First-principles data

| formula | case | theory | result |
|---|---|---|---|
| gaseous AsH2(SH)⁻ | doublet, anion of: (sulfanyl)arsine | ωB97X-D3(BJ) | Hirshfeld charge on the As atom -0.28 e; Hirshfeld charge on each lone H on the central As -0.07 e; Hirshfeld charge on the sulfanyl ligand -0.59 e; Hirshfeld spin population on the As atom 0.63; Hirshfeld spin population on each lone H on the central As 0.02; Hirshfeld spin population on the sulfanyl ligand 0.33 |
| gaseous As(SH)3 | name: tris(sulfanyl)arsine | ωB97X-D3(BJ) | Hirshfeld charge on the As atom 0.19 e; Hirshfeld charge on each sulfanyl ligand -0.07 e |
| gaseous As(OMe)⁺ | doublet, cation of: methoxoarsenic | ωB97X-D3(BJ) | Hirshfeld charge on the As atom 0.81 e; Hirshfeld charge on the methoxo ligand 0.19 e; Hirshfeld spin population on the As atom 0.89; Hirshfeld spin population on the methoxo ligand 0.11 |
| gaseous AsCl2(NHtBu) | name: (tert-butylamino)dichloroarsine | ωB97X-D3(BJ) | Hirshfeld charge on the As atom 0.35 e; least positive Hirshfeld charge on one Cl atom -0.20 e; most positive Hirshfeld charge on one Cl atom -0.14 e; Hirshfeld charge on the tert-butylamido ligand -0.01 e |